Computed values

When [B(OH)3](aq) + HF(aq) = [BF(OH)2](aq) + H2O is calculated with ωB97M-V/SMD//B3LYP-D4 with no outer waters (remark: not checked against measurements, and ωB97M-V/SMD's mean absolute error on binding constants is 8.1 log units), the log10 of the equilibrium constant at 25 °C is 2.5 and the standard Gibbs energy of reaction at 25 °C is -14.5 kJ/mol.
We ran DFT-HSE06 on interstitial N in β-Ga2O3 [C2/m] (net spin 2 μB at charge +1 and 1 μB at charge 0, in a metastable form at charge +1) (remark: such barriers missed their lab check, and real ones can be far lower) and found that its classical capture barrier from the configuration-coordinate curves (electron capture at charge +1) is 0.05 eV and its Marcus capture barrier (electron capture at charge +1) is 0.07 eV.